Simulation summary

Task: estimate the DFT (LDA) result for rhombohedral YInO3 [R3c].
Answer: bulk modulus K 162 GPa

Task: estimate the DFT-PBEsol result for tetragonal Al2Se5 [I4/m].
Answer: bulk modulus K 27 GPa

Q: What does PET-OMat-S (machine-learned potential) give for tetragonal B2NP [P-4m2]?
A: The bulk modulus K is 225 GPa.

Q: What does GFN1-xTB (tight binding) give for Be4Se3O [P-43m]?
A: The bulk modulus K is 94 GPa.

Q: What does DFT-PBEsol give for tetragonal HfGaAl [P4/nmm]?
A: The bulk modulus K is 119 GPa.

Task: estimate the DFT-PBEsol result for rhombohedral Sc2YGaN4 [R3m].
Answer: bulk modulus K 200 GPa

Q: What does SevenNet-l3i5 (machine-learned potential) give for cubic TiNbF6 [Fm-3m]?
A: The bulk modulus K is 103 GPa.

Task: estimate the DFT-PBEsol result for tetragonal CsN3 [P4/mmm].
Answer: bulk modulus K 18 GPa
Experiment gives CsN3 (I4/mcm) a bulk modulus of 18 GPa.

Task: estimate the DFT-PBEsol result for Mg3Ga [Pm-3m].
Answer: bulk modulus K 45 GPa

Q: What does DFT-HSE06 give for cubic MgIrAgAl [F-43m]?
A: The bulk modulus K is 140 GPa.

Task: estimate the SevenNet-l3i5 (machine-learned potential) result for hexagonal NbCoGe [P63mc].
Answer: bulk modulus K 180 GPa

Task: estimate the PET-OMAD-S (machine-learned potential) result for monoclinic Ga6Sb3SeS2 [C2/m].
Answer: bulk modulus K 63 GPa